Calculated properties

HfZnF<sub>6</sub> in Fm-3m, No. 225 | r2SCAN | optical permittivity ε<sub>opt</sub> 2.07 | lowest optical phonon frequency ω<sub>opt</sub>(Γ) -34 cm^-1 | highest phonon frequency at Γ with the non-analytical term correction 676 cm^-1
PbBaP<sub>2</sub>S<sub>6</sub> in Pc, No. 7 | r2SCAN | optical permittivity ε<sub>opt</sub> 5.56 | lowest optical phonon frequency ω<sub>opt</sub>(Γ) 19 cm^-1 | highest phonon frequency at Γ with the non-analytical term correction 603 cm^-1 | mean polar phonon frequency 23 cm^-1
ZrS<sub>3</sub> in P2<sub>1</sub>/m, No. 11 | r2SCAN | optical permittivity ε<sub>opt</sub> 6.61 | lowest optical phonon frequency ω<sub>opt</sub>(Γ) 79 cm^-1 | highest phonon frequency at Γ with the non-analytical term correction 541 cm^-1 | mean polar phonon frequency 245 cm^-1
NiK<sub>2</sub>P<sub>2</sub> in Cmcm, No. 63 | r2SCAN | optical permittivity ε<sub>opt</sub> 7.27 | lowest optic-mode frequency ω<sub>opt</sub>,min 83 cm^-1 | highest phonon frequency at Γ with the non-analytical term correction 503 cm^-1 | largest principal refractive index 3.26 | mean Born dynamical charge on Ni -0.45 e